We ran ωB97X-D3(BJ) on the reactant complex of the gas-phase ligand exchange W(CH3)F5 + Al(CH3)3 → W(CH3)2F4 + Al(CH3)2F (singlet) and found that its Al-F internuclear distance for the bond formed in going from reactants to products is 2.12 Å and its Mayer bond index of the Al-F bond that the reaction creates is 0.20.